Simulation summary

Zr (space group P63/mmc), Y on Zr's site at the I2 stacking fault on (0001); DFT-r2SCAN; distance from Y to its nearest atom (on the site nearest the fault plane) 3.247 Å; distance from Y to its nearest atom (far from the fault) 3.246 Å; relaxation volume (far from the fault) 6.5 Å³
a-SiO2 slab with 4.1 surface OH per nm², (1,3-cyclohexadiene)(p-cymene)ruthenium adsorbed on a full inhibitor layer of acetic acid (bound by AcOH + OH* → C2H3O2* + H2O; 3.4 per nm²), less one molecule per cell,, A = 1.45 nm², P = 10 Pa; transition-state theory on rev-vdW-DF2//r2SCAN+rVV10 (remark: not checked against measurements; one patch of a glass that a learned potential made; the slab has a lower form; with estimated vibrations); log10 of the equilibrium fractional coverage by the intact molecule, ignoring reactions (250 °C) -7.8
missing O atom near the interface of amorphous ZrO2 with amorphous Al2O3, distance to interface 1 = 3.0 Å, in a-Al2O3, Al coordination number 3; DFT-HSE06 (remark: one site in one model); net spin moment (charge state +2) 0.00 μB; shortest distance across the vacancy, Al-Al (charge state +2) 3.30 Å
gaseous SiHFI2⁻, doublet, anion of: fluorodiiodosilane; ωB97X-D3(BJ); Hirshfeld spin population on the F atom 0.03; Hirshfeld spin population on each I atom 0.23
gaseous PtBr⁺, triplet, cation of: platinum monobromide; B2GP-PLYP-D3(BJ)//ωB97X-D3(BJ) (remark: the singlet is spin-contaminated, so the true gap is probably about twice this); electronic energy of the singlet relative to the triplet 0.14 eV
hexagonal pentatitanium trisilicide (Ti5Si3) (space group P63/mcm), interstitial Ni atom (Ni_i); DFT-r2SCAN (remark: not checked against measurements; a lower electronic state may exist); solution energy (against bulk Ni) 0.45 eV
gas-phase reaction [PbF2]2 → 2 PbF2; a collision-limit estimate on CCSD(T)//PBE0-D3(BJ) (remark: not checked against measurements); log10 of an upper bound on the high-pressure rate constant in s⁻¹ (200 °C) -1.2; log10 of an upper bound on the high-pressure rate constant in s⁻¹ (300 °C) 2.1; log10 of an upper bound on the high-pressure rate constant in s⁻¹ (400 °C) 4.5
the second transition state in the aqueous cleavage of the B-O bond of [B(OH)3-OH]⁻ by H2O2 (keeping its O-O bond), 3 further explicit waters, etchant at 1 mol/L, dissociative path; at this point: B-O forms; B3LYP-D4/C-PCM; B-O distance (bond to the leaving group) 3.846 Å; magnitude of the imaginary frequency 170 cm-1; B-O distance (forming bond) 2.202 Å; angle between the forming bond and the bond to the leaving group 40 degrees
Al(N(CH3)2)2Cp adsorbed on Al-terminated Al3Ta(110); RPBE//rev-vdW-DF2 (remark: the same calculation in rev-vdW-DF2 missed its lab check); formation energy (against Al(N(CH3)2)2Cp(g)) -1.03 eV; formation energy (against Al(s), CH4(g), NH3(g) and H2(g)) 9.93 eV
amorphous InGaZnO4, Ga atom (bonded to 4 O; to 5 O without the defect; 2.60 Å from the defect) at an O vacancy holding one H (charge -1; as H on metal; the missing O was bonded to 1 In and 2 Ga; nearest metals Ga at 1.5 Å, Zn at 1.6 Å, Zn at 2.3 Å, Ga at 2.5 Å and Ga at 3.0 Å); HSE06 on r2SCAN geometries (remark: such values missed their lab check; a learned potential made the glass; metals trap two of the electrons, and in HSE06 such forms are almost never as stable as charge +1); quadrupole coupling C_Q of ⁷¹Ga 30.0 MHz
the first transition state in the aqueous cleavage of the Si-O bond of SiF3-OB(OH)3⁻ (a cluster model of borosilicate glass) by acid hydrolysis with H3O⁺, 3 further explicit waters, etchant at 1 mol/L, associative path; at this point: Si-O forms; ωB97M-V/SMD//B3LYP-D4; Si-O Wiberg bond order (bond to the leaving group) 0.83; intrinsic atomic orbital charge on the central Si 2.07 e; intrinsic atomic orbital charge on the leaving O -0.90 e; Si-O Wiberg bond order (forming bond) 0.16
4H-carborundum, F substituting for C (FC), 4H polytype, hexagonal (h) C site, neutral, 1 unpaired electron, F relaxed off the site, 1e20 defects/cm³; HSE06 (partly with r2SCAN force constants) + T-matrix and Boltzmann transport (remark: the same calculation in r2SCAN missed its lab check; leaves out scattering by the defect's spin or reorientation; from a small supercell, whose images affect the defect strongly; rough, as a distortion around the defect is nearly unstable); mean phonon-defect scattering rate from the force-constant change alone (2 THz) 0.95 ns⁻¹; mean phonon-defect scattering rate from the force-constant change alone (3 THz) 7.7 ns⁻¹; mean phonon-defect scattering rate from the force-constant change alone (4 THz) 76 ns⁻¹; mean phonon-defect scattering rate from the force-constant change alone (6 THz) 170 ns⁻¹; mean phonon-defect scattering rate from the force-constant change alone (8 THz) 150 ns⁻¹; mean phonon-defect scattering rate from the force-constant change alone (12 THz) 110 ns⁻¹
the reaction CoO(Me-amd)* → Co(Me-amd)* + O* on Co(0001), Me-amd: N,N'-dimethylacetamidinate; RPBE//rev-vdW-DF2; activation barrier from the adsorbed reactant 1.20 eV
Br⁻ formation from gaseous AsF2Br by electron-induced ion-pair dissociation, leaving AsF2⁺; ωB97M-V//ωB97X-D3(BJ) (remark: not checked against measurements); thermochemical threshold energy at 0 K 8.56 eV
a-Si2N2O with NH2, OH and NH surface densities of 1.7, 3.4 and 3.4 nm⁻², band of the Si-O stretch of OH bonded to Si (the lower in wavenumber of 2 such; 2 modes per cell), cell area 1.2 nm²; rev-vdW-DF2 (remark: such values missed their lab check in r2SCAN+rVV10; one small patch, and a learned potential made the glass); harmonic wavenumber (intensity-weighted mean) 861 cm-1
additional potassium atom in the amorphous Si4O5N2 matrix, charge state +1, EF at midgap, averaged over the lowest-energy site of each cell; DD-PBE0 on r2SCAN geometries (remark: not checked against measurements; a learned potential made the glass); solution energy (against a free K atom) -3.05 eV